Simulation summary

CH<sub>6</sub>F<sub>6</sub>N<sub>3</sub>As [R-3m, #166], at 3 GPa
functional: r²SCAN+D3(BJ)
volume: 8.4 Å³ per atom

Co8 Pt1 [I4/mmm, #139]
functional: PBEsol
elastic constant C13: 195.4 GPa
elastic constant C33: 337.1 GPa
elastic constant C44: 164.8 GPa
largest spin moment on one atom: 1.707 μB
Poisson's ratio (Hill average): 0.291
longitudinal speed of sound in a polycrystal: 5.995 km/s

Cu4 Mg1 Sn1 [F-43m, #216], -2.25% [001] uniaxial strain, lateral dimensions fixed
functional: r2SCAN
density of states within about 0.2 eV of the Fermi level: 0.139 states/eV per atom
energy relative to the unstrained cell: 4.797 meV/atom
uniaxial stress, positive in tension: -4.580 GPa

F5 O1 V2 [C2, #5], -3.6% (001) biaxial strain
functional: r2SCAN
net moment: 0.38 μB per atom